{"compound": "AgMo₇", "space_group": "C2/m", "system": "Zn(Ag), substitution level 1/4", "method": "HSE06", "density of states within about 0.4 eV of the Fermi energy [states/eV per atom]": 0.491}
{"compound": "Ni₇Hf₃", "space_group": "P1̄", "system": "Ti(Hf) (12-fold site), with 16.7% titanium", "method": "r2SCAN", "density of states within about 0.4 eV of the Fermi energy [states/eV per atom]": 0.669}
{"compound": "Hf4ZrN4", "space_group": "I4/m", "system": "W substituting for Hf, 1 in 16", "method": "r2SCAN", "density of states within about 0.4 eV of the Fermi energy [states/eV per atom]": 0.374}
{"compound": "CdCu₂Ca₅", "space_group": "I4/mcm", "system": "neutral Va(Cd), 32-atom simulation cell", "method": "LDA", "density of states within about 0.4 eV of the Fermi energy [states/eV per atom]": 0.754}